Calculated properties

Compound; Space group; Case; Method; Remark; Result
BeCu2Br4; I-42m; Te substituting for Br, 1 in 20; r²SCAN; -; "net spin moment of the cell 1 μB; largest spin moment on one atom 0.231 μB"
AgNiO4Pt; No. 74; v_{O}[0] defect (next to 1 Ag, 1 Ni and 2 Pt), 28-atom simulation cell; HSE12s; -; "net spin moment of the cell 4 μB; largest spin moment on one atom 1.492 μB"
wurtzite magnesium telluride; -; Rh_{Mg} defect, 1 of 18 replaced; r²SCAN; -; "net spin moment of the cell 3 μB; largest spin moment on one atom 1.722 μB"
calcium silicofluoride; No. 225; v_{Si}[0] defect, 32-atom simulation cell; r2SCAN+SOC; -; "net spin moment of the cell 3.999 μB; largest spin moment on one atom 0.611 μB; largest orbital moment on one atom, in size 0.031 μB"
Br2IV; No. 63; Cl_{Br} defect, 1 of 16 replaced; HSE06+D3(BJ); -; "net spin moment of the cell 16 μB; largest spin moment on one atom 1.935 μB"
monoclinic gallium sesquisulfide; No. 9; Li_{Ga} defect (site 1 of 2), 1 of 24 replaced; r²SCAN; doubtful: the moment doesn't fit the electron count, so bands are partly filled on this k-mesh; "net spin moment of the cell 1 μB; largest spin moment on one atom 0.443 μB"
Cl2H2MgO; No. 62; Se_{Cl} defect (4-fold site), 6.25% Se-doped; DD-RSH-CAM; -; "net spin moment of the cell 1 μB; largest spin moment on one atom 0.556 μB"
huanzalaite (magnesium tungsten oxide); -; Zn_{W} defect, 1 of 4 replaced; r²SCAN; -; "net spin moment of the cell 4 μB; largest spin moment on one atom 0.926 μB"